formula; symmetry; theory; result
PtAg; Pmmn; GGA-PBEsol; "volumetric mass density 15.95 g/cm^3; mean nearest-neighbor separation 2.744 Å; a-axis lattice constant 2.790 Å; unit cell dimension b 4.695 Å; lattice constant c 4.816 Å; average distance from the Pt site to its 12 nearest neighbors 2.836 Å"
YCuSi; P4/nmm; r2SCAN meta-GGA; "volumetric mass density 5.451 g/cm^3; mean nearest-neighbor separation 2.636 Å; a-axis lattice constant 4.086 Å; lattice constant c 6.587 Å; average distance from the Cu site to its 4 nearest neighbors 2.497 Å"
Al2PNbO8; Cmmm; r2SCAN meta-GGA; "volumetric mass density 4.641 g/cm^3; mean nearest-neighbor separation 1.797 Å; a-axis lattice constant 6.118 Å; unit cell dimension b 6.220 Å; lattice constant c 5.751 Å; average distance from the Nb site to its 6 nearest neighbors 1.972 Å"
Al3InS4Se2; Cm; r2SCAN meta-GGA; "volumetric mass density 3.060 g/cm^3; mean nearest-neighbor separation 2.312 Å; a-axis lattice constant 12.52 Å; unit cell dimension b 6.896 Å; lattice constant c 7.131 Å; conventional unit cell angle β 121.9 degrees"
HfRuAl2; F-43m; r2SCAN meta-GGA; "volumetric mass density 8.885 g/cm^3; mean nearest-neighbor separation 2.725 Å; a-axis lattice constant 6.294 Å; average distance from the Hf site to its 8 nearest neighbors 2.725 Å"
Mg3HgO4; Pmmm; r2SCAN meta-GGA; "volumetric mass density 6.466 g/cm^3; mean nearest-neighbor separation 2.120 Å; a-axis lattice constant 3.094 Å; unit cell dimension b 4.385 Å; lattice constant c 6.388 Å; average distance from the Hg site to its 6 nearest neighbors 2.339 Å"
TaCrCoPt; P2/m; GGA-PBEsol; "volumetric mass density 15.19 g/cm^3; mean nearest-neighbor separation 2.633 Å; average nearest-neighbor distance around Cr (CN = 12) 2.661 Å"
Bi3S3Te2; I4/mmm; rVV10; "volumetric mass density 7.173 g/cm^3; mean nearest-neighbor separation 2.799 Å; a-axis lattice constant 4.354 Å; lattice constant c 47.78 Å; average distance from the Te site to its 4 nearest neighbors 3.079 Å"